Calculated properties

InSbO3 (R3m)
functional: DFT (PBEsol)
hole mass (harmonic mean over directions): 1.887 m_e
shear modulus (Hill average): 25.37 GPa
Young's modulus (Hill average): 68.81 GPa
elastic constant C11: 158.4 GPa
elastic constant C12: 100.2 GPa

In2AlP3 (Cm)
functional: r2SCAN meta-GGA
density of states within about 0.2 eV of the Fermi level: 0.300 states/eV per atom

MoN2Zn (#194), (10-10) plane strained biaxially by +1.5%, remaining dimensions unchanged
functional: HSE06 hybrid DFT
mean distance to the nearest neighbour: 2.124 Å
shortest distance from Zn to its first shell of neighbours: 2.188 Å
longest distance from Zn to its first shell of neighbours: 2.219 Å

Ti7NbC4 (R3m)
functional: HSE06 hybrid DFT
calculated band gap: 0.0 eV

SrLaYAg (P4mm)
functional: HSE06 hybrid DFT
calculated band gap: 0.0 eV

MnNa2S4Sn (#82), (001) biaxial strain, ε = +2%
functional: PBEsol+DMFT
largest lasting moment of a d shell in the paramagnet: 4.773 μB
largest instantaneous moment of a d shell: 4.797 μB

AsAu2 (#225)
functional: DFT (PBEsol)
bulk modulus: 114 GPa

Cd4Mg2S5Se (#25)
functional: MACE-MPA-0 (machine-learned potential)
volume: 20 Å³ per atom

GaHg2NaS4 (#121)
functional: DFT (PBEsol)
bulk modulus: 49 GPa

ZrTiZn (I4mm)
functional: PET-MAD-S 1.6 (machine-learned potential)
remark: without LO-TO splitting
highest zone-center phonon frequency: 240 cm⁻¹

CuSiSbS (R3m)
functional: r2SCAN meta-GGA
elastic constant C13: 32.38 GPa
elastic constant C33: 149.4 GPa
elastic constant C44: 29.69 GPa
Poisson's ratio (Hill average): 0.268
longitudinal speed of sound in a polycrystal: 5.089 km/s
transverse speed of sound in a polycrystal: 2.864 km/s

Au3Cu (#139), (100) biaxial strain, ε = -1.2%
functional: DFT-LDA
density of states within about 0.2 eV of the Fermi level: 0.291 states/eV per atom
mean Fermi velocity: 10.91 10⁵ m/s